DFT results

Calculations on Mg2ScY3 (P4/mmm, No. 123) with DFT-r2SCAN yield a relative change in magnetic moment per unit volumetric strain, (dM/M)/(dV/V) of 0.39 and a bulk modulus (K) of 44.3 GPa. With DFT-r2SCAN, we obtain for RuZnGe4 (I4/mcm) an avg. Bader charge (Ru) of -0.55 e, an avg. Bader charge (Zn) of 0.42 e and an avg. Bader charge (Ge) of 0.03 e. Calculations on GdRuO3 (Pnma) with DFT-r2SCAN yield an avg. Bader charge (Gd) of 2.14 e, an avg. Bader charge (Ru) of 1.46 e and an avg. Bader charge (O) of -1.20 e. Calculations on Gd2Co7-type Ni7La2 with DFT-r2SCAN yield a plasma frequency of 2.28 eV, a root-mean-square Fermi velocity of 2.11 ×10⁵ m/s, a ρ0 × λ of 21.8 ×10⁻¹⁶ Ω m², a ħω_p,min of 1.67 eV, a highest plasma frequency ωp in any direction of 2.53 eV and an electrical resistivity times electron mean free path (ρ·λ) for transport along the best axis of 18.2 ×10⁻¹⁶ Ω m². Calculations on Al3AgLa3Ge2 (P-62m, No. 189) with DFT-r2SCAN yield a shortest Ag–Al distance of 2.80 Å, a shortest Al–Ge distance of 2.92 Å and a shortest La–Ag distance of 3.05 Å. With DFT-r2SCAN, we obtain for Ni2BaSb2 (I4/mmm, No. 139) a spectral reflectance R(λ) at 450 nm of 29 %, a spectral reflectance R(λ) at 550 nm of 37 %, a spectral reflectance R(λ) at 633 nm of 46 % and a spectral reflectance R(λ) at 650 nm of 49 %. With DFT-HSE06, we obtain for MnLuCsS3 (Cmcm, No. 63) a calculated min. direct gap of 3.30 eV. With r2SCAN+rVV10, we obtain for C16H12CoN2O4 (Cc, No. 9) an effective mass of electrons of 1.30 mₑ. Calculations on Sc3IrAg (Cmcm) with DFT-r2SCAN yield a ΔEf of -0.5 eV per atom. With r2SCAN+rVV10, we obtain for ordered Zr0.5Ti0.5Bi2 (I422, No. 97) a Fermi-level DOS projected onto Zr 4d orbitals (per eV per Zr atom) of 0.34, a Fermi-level DOS projected onto Ti 3d orbitals (per eV per Ti atom) of 0.65, a Fermi-level DOS projected onto Bi 6s orbitals (per eV per Bi atom) of 0.017 and a Fermi-level DOS projected onto Bi 6p orbitals (per eV per Bi atom) of 0.19. With DFT-r2SCAN, we obtain for PtIrMg4La2 (Amm2, No. 38) (remark: metallic, and in good metals electrons carry most of the heat) a Pugh's ductility index (B/G) of 2.28, a longitudinal sound velocity vL of 3.87 km s⁻¹, a vt of 2.03 km s⁻¹, a Debye velocity of 2.27 km s⁻¹, a Debye temperature of 237 K and a theoretical minimum κL of 0.54 W/m-K. With r2SCAN+U, we obtain for PdNi2F6 (P4_2/mnm, No. 136) a G-modulus of 29.4 GPa, an E-modulus of 81.3 GPa, a transverse contraction ratio of 0.38, a ρ_calc of 5.16 g/cc, a bulk modulus (K) of 114 GPa and a universal elastic anisotropy (AU) of 7.0. Calculations on GaTlOSe (Pca2_1, No. 29) with r2SCAN+rVV10 yield an electric field gradient Vzz at Tl of 10.4 ×10²¹ V/m², an asymmetry parameter of the electric field gradient at Tl of 0.81, an electric field gradient Vzz at Ga of -5.21 ×10²¹ V/m², an asymmetry parameter of the electric field gradient at Ga of 0.58, an absolute value of the nuclear quadrupole coupling constant of gallium of 21.6 MHz and a highest Ga NQR frequency of 11.4 MHz. With DFT-r2SCAN, we obtain for Sn2PdMg8 (Immm, No. 71) a resistivity–mean free path product along the worst axis of 27.6 ×10⁻¹⁶ Ω m². Calculations on UNa2Se4 (Cmmm, No. 65) with r2SCAN+rVV10 yield a splitting of the top two valence bands of 0.52 eV. With DFT-r2SCAN, we obtain for Sn4PdIr3Sr2 (P-4m2, No. 115) a K0 of 107 GPa.